the reaction MoOCl4* → MoCl4* + O* on Mo(110) precovered with 5.3 NH per nm², 1.12 nm² cell / harmonic transition-state theory on rev-vdW-DF2 (remark: this method missed its lab check on clean surfaces' barriers; the layer rearranges into a higher form than its reference, and a lower one may exist; a pose with a barely broken bond is lower; an adsorbed state may be short-lived; it may split as it lands; may be too fast, as any rise to the separated fragments isn't counted) / base-10 logarithm of the forward reaction rate constant in s⁻¹ at 200 °C: 11.0 / base-10 logarithm of the forward reaction rate constant in s⁻¹ at 300 °C: 11.3 / base-10 logarithm of the forward reaction rate constant in s⁻¹ at 400 °C: 11.4
beta-silicon nitride, (Hᵢ + Hᵢ) complex, charge -1, spin 1/2, about Cs symmetry, nucleus: N with 3 Si at 1.71 to 1.75 Å, 1.75 Å from the atom with the most spin, mean of 2 alike, the lower in isotropic coupling's size of 2 such / HSE (remark: this charge is never the stable one) / integrated p spin density inside the atomic PAW sphere: 0.009 electrons
tantalum disilicide (P6₂22), V_{Si} defect / r²SCAN (remark: not checked against measurements) / ΔV_m (c axis): 2.3 Å^3 / harmonic TST attempt frequency (Vineyard) for hops along c: 7.0 THz / magnitude of the imaginary frequency at the saddle point along c: 4.2 THz
post-reaction complex in the gas-phase reaction of SiCl₃(CH₂CH₂CH₃) with Si(CH₃)(OSiH₃)₃ to give SiCl₂(CH₃)(CH₂CH₂CH₃) and SiCl(OSiH₃)₃, singlet; second reactant: a molecular model of a methyl; surface modeled: a low-k organosilicate / PBE0-D3(BJ)//ωB97X-D3(BJ) (remark: not checked against measurements) / enthalpy minus the summed enthalpies of the isolated reactants, all at 298 K: -29.5 kJ/mol
glassy InGaZnO₄, O atom (neighbours Ga at 1.84 Å (which has 4 O), Ga at 1.86 Å (5 O), In at 2.16 Å (5 O); 2.59 Å from the defect) at interstitial H (charge -1; as H on metal; nearest metals Zn at 1.7 Å, In at 1.9 Å, Zn at 2.7 Å, In at 2.9 Å and Ga at 3.3 Å) / LAK ΔSCF on r2SCAN geometries (remark: not checked against measurements; a learned potential made the glass; usually not the lowest form at this charge; includes a lasting rearrangement of the glass; without the cell's charged background, about 0.2 eV higher per unit of positive charge) / O 1s BE shift vs. mean O BE of the defect-free film: 0.46 eV
4H-silicon carbide, Ge_{Si} defect, 4H polytype, charge 0, on the Si site with 4 C at 1.89 to 1.90 Å, atom: C with 3 Si at 1.87 to 1.88 Å and 1 Ge at 1.96 Å, 2.0 Å from the defect / r²SCAN / QTAIM atomic charge of C in the ground state: -2.47 e / defect-induced change in the Bader charge on carbon: 0.30 e
pristine (0001) facet of α-phase Al₂O₃, F atom (in F4Mo; bonded to Mo; one of 3 alike) of reacted MoF6 (split into F4Mo (on Al and O) and 2 × F (on Al)), coverage 0.73 per nm² / r2SCAN ΔSCF on r2SCAN+rVV10 geometries (remark: not checked against measurements; other products may be lower) / initial-state contribution to the F 1s core-level shift relative to F bonded to Mo in gas-phase MoF₆: -1.35 eV
amorphous Ga2O3, O atom (bonded to 3 Ga; 2.70 Å from the defect) at interstitial H (charge -1; as H on metal; nearest metals Ga at 1.6 Å, Ga at 1.9 Å, Ga at 2.8 Å, Ga at 2.9 Å and Ga at 2.9 Å) / r²SCAN (remark: such values missed their lab check; a learned potential made the glass; usually not the lowest form at this charge) / ¹⁷O quadrupolar coupling constant C_Q: 4.01 MHz / quadrupolar asymmetry parameter η_Q: 0.65
Ba-Ga-Sn compound Ba₅Ga₅Sn (P-6m2), r2SCAN structure / r2SCAN with spin–orbit coupling + Boltzmann transport with a constant mean free path (remark: the same calculation in r2SCAN missed its lab check; may not be converged) / 1/(e·abs(mean R_H)) at 295 K: 0.725 ×10²² cm⁻³ / Hall mobility at 295 K divided by the mean free path in nm: 2.23 cm² V⁻¹ s⁻¹
reaction Al(N(CH3)2)3Cl* → Al(N(CH3)2)2Cl* + N(CH3)2* on Al-terminated γ-TiAl(110) / rev-vdW-DF2 (remark: this method puts whole depositions too far uphill) / energy of reaction with all species adsorbed separately: -0.56 eV
TaF⁺ + Cl + 2e⁻ channel in electron ionization of gaseous TaFCl / B2GP-PLYP-D3(BJ)//ωB97X-D3(BJ) (remark: not checked against measurements; a ground state's spin is unsure) / thermochemical threshold at 0 K: 12.62 eV
α-cristobalite SiO2(101) with 4.9 Si-H per nm², etch step (*O)3SiH + HCl(g) → (*O)2SiHCl + *OH (HCl breaking the Si-O back bond), 1.63 nm² cell / HSE06-D3(BJ)//r2SCAN+rVV10 with a ωB97M-V cluster correction (remark: not checked against measurements) / adsorption energy of the pre-reaction complex (negative if exothermic): -0.26 eV / ΔE_rxn from isolated reactants to product: 0.70 eV
a shorted capacitor of polar (Pca21) ZrO2 (001) between Ta-ended TaC(111) electrodes, 8 cation planes thick, rock-salt TaC strained to fit the film, abrupt single-domain model, polarization counted from cubic fluorite / spin-polarized r2SCAN+rVV10 on geometries relaxed without spin (remark: the same calculation in HSE06 missed its lab check) / n-type SBH (polarization away from the interface): 0.91 eV / Φ_n (P pointing toward the interface): 1.51 eV / φ_Bp at the interface where P points from the electrode into the film: 3.52 eV / hole Schottky barrier height with polarization pointing toward the interface: 2.92 eV
hydroxylated monoclinic ZrO₂(-111) with 4.5 bridging OH nm⁻², reaction O-H* + Ru(EtCp)2 → O-Ru(EtCp)* + EtCpH (Ru(EtCp)2 = bis(ethylcyclopentadienyl)ruthenium) at a full inhibitor layer of bis(dimethylamino)dimethylsilane (bound by SiMe2(NMe2)2 + H* → SiC4H12N* + C2H7N; 2.3 per nm²), less one molecule per cell,, 1.33 nm² cell / rev-vdW-DF2//r2SCAN+rVV10 (remark: not checked against measurements) / E_TS − E(separated reactants): 1.65 eV / activation energy from the adsorbed state: 2.65 eV / transition-state energy difference between the inhibited and uninhibited surfaces (inhibited − uninhibited, each at its best site): 0.77 eV / reaction energy from the separated reactants to the adsorbed products: 0.77 eV / net reaction energy with reactants and products at infinite separation: 0.88 eV
clean Si-Co-Si trilayer-terminated CoSi₂(111), surface Co atom (bonded to 7 Si, and to C of the adsorbate; 0.5 Å below the adsorbate-free surface's top heavy atom) beside reacted hexafluorobutadiene (split into C4F5 (on Co and Si) and F (on Si)), coverage 0.91 per nm² / r2SCAN ΔSCF on r2SCAN+rVV10 geometries (remark: its lab check passed, but had no case like this; other products may be lower) / Co 2p3/2 BE shift from the substrate signal: 0.11 eV / initial-state contribution to the Co 2p3/2 core-level shift relative to the substrate peak: 0.12 eV / Co 2p3/2 core-level shift from the substrate line (final-state part only): -0.01 eV
a-InGaZnO (In:Ga:Zn = 2:2:1), Ga atom (with a share of the trapped electrons; neighbours O at 1.83, 1.93 and 2.08 Å; nearest metal In at 2.61 Å; 4.43 Å from the defect) at interstitial H (charge -1; as a hydroxyl; nearest metals Ga at 2.3 Å, In at 2.6 Å, In at 2.7 Å, Ga at 2.7 Å and In at 2.9 Å) / HSE06 on r2SCAN geometries (remark: such values missed their lab check; a learned potential made the glass; the structure isn't a minimum in HSE06; metals trap two of the electrons, and in HSE06 such forms are almost never as stable as charge +1; the sign means little, as η is near 1) / ⁷¹Ga quadrupolar coupling constant C_Q: 32.7 MHz / quadrupolar asymmetry parameter η_Q: 0.94
F at the Σ3 (111)[1-10] symmetric tilt grain boundary in bcc W, one solute atom per 0.70 nm² / r²SCAN (remark: not checked against measurements) / energy change on moving the solute from a substitutional site in bulk W to its most stable site on either fracture surface: -6.81 eV
disilicon dinitride oxide (Cmc2₁), Hᵢ defect, charge 0, spin 1/2, about Cs symmetry, nucleus: Si with 1 O at 1.62 Å and 3 N at 1.72 to 1.73 Å, 3.32 Å from the atom with the most spin, mean of 2 alike / PBEsol on HSE06 geometries (remark: this charge is never the stable one; the isotropic part lacks core polarization) / isotropic hyperfine interaction with the ²⁹Si nucleus: 0.82 MHz / anisotropic ²⁹Si hyperfine constant b (A∥ = a + 2b): -0.38 MHz
CH₃C(O)OOH + Si(OH)(GeH₃)(SiH₃)₂ → CH₃COOH + Si(OH)(GeH₃)(SiH₃)(OSiH₃) (in water), undissociated molecules at 1 mol/L in pure water, no explicit solvent / ωB97M-V/C-PCM//B3LYP-D4 (remark: checked against only a few measurements) / Δ_rG(25 °C): -522.3 kJ/mol
the reaction Ru(Cp)* → Ru* + (Cp)* on Ru(0001) / rev-vdW-DF2 (remark: this method missed its lab check; DFT didn't follow the whole path) / E_TS − E_IS, with the adsorbed reactant as initial state: 0.87 eV
the reaction Ti(CH3)Cl3* + SiI3* → Ti(CH3)Cl2* + SiClI3* on Si-terminated C54-TiSi2(111) / rev-vdW-DF2 (remark: this method missed its lab check; close to its periodic image, so may depend on the cell's size; further bonds break past the saddle) / E_TS − E_IS, with the reactants adsorbed separately as the initial state: 1.27 eV
H₂O₂ + GeH₂(SiH₃)₂ → H₂O + GeH₂(SiH₃)(OSiH₃) (in water), undissociated molecules at 1 mol/L in pure water, no explicit solvent / PBE0-D3(BJ)/SMD//B3LYP-D4 (remark: checked against only a few measurements) / Δ_rG(25 °C): -397.1 kJ/mol
a Si vacancy near the interface of pseudomorphic Si0.75Ge0.25 on Si(001), 3.4 Å into the Si from interface 1, at a site bonded to 4 Si / HISS (remark: one site in one model; shallow levels aren't counted; a nearby site is lower; a lower state of another sort isn't counted) / thermodynamically stable charge state for E_F at the Si₀.₇₅Ge₀.₂₅ valence band maximum: 1 e / stable charge q at the Si₀.₇₅Ge₀.₂₅ conduction-band edge Fermi level position: -2 e
pristine (100) facet of Cu, ordered monolayer of the thiol C18H38S (R-SH → RS* + ½ H2, R = octadecyl), 3.94 molecules per nm², 1 per cell / optB88-vdW on rev-vdW-DF2 geometries (remark: not checked against measurements; noisy by about 0.05 eV) / substrate work function before coating: 4.82 eV
cubic diamond (carbon), Nᵢ defect, in its lowest form at each charge / HSE / (+1/0) thermodynamic transition level above the valence band edge: 0.71 eV / ∂(ε(+1/0) − E_VBM)/∂P: 0 meV/GPa / pressure coefficient of E_C − ε(+1/0): 5 meV/GPa
an As dangling bond (backed by three Ga) near the interface of HfO2 on GaAs(110), 1.2 Å into the GaAs from interface 2, the lower (110) face of GaAs against HfO2, total charge 0, reaction: As• + H2 → As-H + H / r2SCAN+rVV10 + transition-state theory with a kT/h prefactor (remark: one path at one site in one model; the released atom ends up bonded, not free; not checked against measurements) / log10 of the ZPE-corrected forward rate constant in s⁻¹ at 125 °C: 4.7 / log10 of the ZPE-corrected forward rate constant in s⁻¹ at 400 °C: 8.3 / log10 of the backward rate constant in s⁻¹, including ZPE correction, at 125 °C: 4.7 / log10 of the backward rate constant in s⁻¹, including ZPE correction, at 400 °C: 8.3
gaseous butylphosphonic acid (BuPO3H2), C atom (bonded to 3 H and C), isolated molecule / r2SCAN+rVV10 / bond distance R(C–H): 1.09 angstrom / bond length d(C-C): 1.52 angstrom
Al₂O₃ on (0001)-oriented GaN, O atom (bonded to 2 Al at 1.80 to 1.81 Å and 1 Ga at 2.05 Å; 1.5 Å from the defect's centre; 0.8 Å into the amorphous Al2O3 from the interface at the Ga face (0001) of GaN) at an O vacancy (charge +2; 0.8 Å into the amorphous Al2O3 from the interface at the Ga face (0001) of GaN) in a stack / r2SCAN ΔSCF on HSE06 geometries (remark: atoms' shifts narrowly missed their lab check; one small model of the interface; the glass has partly ordered; includes a wider rearrangement of the stack) / O 1s CLS vs. mean BE inside defect-free a-Al₂O₃: 0.73 eV
ferromagnetic Ni(111) slab with one As-for-Ni substitution 2.0 Å below the surface / RPBE on rescaled rev-vdW-DF2 geometries (remark: the same calculation in rev-vdW-DF2 missed its lab check on pure metals) / substitution energy ΔE_sub (As source: AsH₃ gas minus 3/2 H₂, Ni sink: bulk ferromagnetic Ni): -0.70 eV / E_seg (vs. equivalent site 4.0 Å deep, negative when this site is preferred): 0.04 eV
zinc-blende cadmium(II) sulfide, Crᵢ defect / DD-RSH-CAM (remark: a lower state may be missing; less sure for a partly filled d or f shell; this method missed its lab check) / (+2/+1) thermodynamic transition level above the valence band edge: 1.72 eV / (+2/+1) thermodynamic transition level below the conduction band edge: 0.96 eV
neutral C atom interacting with a neutral Ir atom in vacuum, lowest electronic state found, relative to the separate atoms / scalar-relativistic r2SCAN (remark: not checked against measurements) / energy relative to the separated atoms at R = 0.5 Å: 705.2 eV / energy relative to the separated atoms at R = 0.6 Å: 391.9 eV / energy relative to the separated atoms at R = 0.7 Å: 220.3 eV
the gas-phase dissociative ionization e⁻ + SiMe2(NH2)2 → SiMe(NH2)2⁺ + CH3 + 2 e⁻ / r2SCAN-D4//ωB97X-D3(BJ) (remark: not checked against measurements) / thermochemical threshold at 0 K: 9.14 eV